DFT results

With r2SCAN meta-GGA, we obtain for tetragonal La₂HfN₂Te₂ (space group I4/mmm) a nearest neighbours (Hf–N) of 2.16 Å, a nearest neighbours (La–N) of 2.76 Å and a nearest neighbours (Hf–Te) of 3.00 Å.
With r2SCAN meta-GGA, we obtain for tetragonal Mg₃VAu₁₂ (space group P4/mmm) a formation energy of -0.29 eV/atom.
Calculations on monoclinic C₁₄H₂₂ (space group P2₁/c) with r2SCAN meta-GGA yield a r2SCAN gap without the coupling of 4.60 eV.
With r2SCAN+rVV10, we obtain for tetragonal CoRuSe₂ (space group P4̄m2) a nearest neighbours (Co–Se) of 2.36 Å and a nearest neighbours (Ru–Se) of 2.36 Å.
With r2SCAN meta-GGA, we obtain for Ir2PdAl8 (space group Immm) a mean Bader basin volume (Ir) of 38.1 Å³, a mean Bader basin volume (Pd) of 26.3 Å³ and a mean Bader basin volume (Al) of 7.9 Å³.
Calculations on tetragonal Ba₂RhPd₃As₄ (space group P4̄m2) with r2SCAN meta-GGA yield a plasma frequency of 4.05 eV, a rms Fermi velocity of 4.81 ×10⁵ m/s, a resistivity times mean free path of 15.7 ×10⁻¹⁶ Ω m², a lowest plasma frequency of 1.16 eV, a highest plasma frequency of 4.89 eV and a resistivity times mean free path along best axis of 10.9 ×10⁻¹⁶ Ω m².
With r2SCAN meta-GGA, we obtain for orthorhombic Tb₂Ru₃Si₅ (space group Ibam) a reflectance (450 nm) of 43 %, a reflectance (550 nm) of 43 %, a reflectance (633 nm) of 44 % and a reflectance (650 nm) of 45 %.
Calculations on TmAuIn (space group P-62m) with r2SCAN meta-GGA yield a mean Bader basin volume (Tm) of 16.1 Å³, a mean Bader basin volume (Au) of 27.7 Å³ and a mean Bader basin volume (In) of 22.1 Å³.
Calculations on orthorhombic Ni₃Pt (space group Cmcm) with r2SCAN meta-GGA yield an elastic constant (C11) of 374 GPa, an elastic constant (C12) of 164 GPa, an elastic constant (C13) of 144 GPa, an elastic constant (C22) of 345 GPa, an elastic constant (C23) of 112 GPa and an elastic constant (C33) of 365 GPa.
Calculations on SrLaAlS4 (space group P21/m) with r2SCAN meta-GGA (remark: elastically unstable) yield an elastic constant (C46) of -5.9 GPa.
With r2SCAN meta-GGA, we obtain for tetragonal MgVRhIr (space group P4mm) a states at the Fermi level per eV per atom of its element (V 3d) of 1.04, a states at the Fermi level per eV per atom of its element (Rh 4d) of 0.50 and a states at the Fermi level per eV per atom of its element (Ir 5d) of 0.45.
With r2SCAN+rVV10, we obtain for monoclinic RbFePuS₃ (space group P2₁/m) a net magnetic moment of 0.17 μB/atom.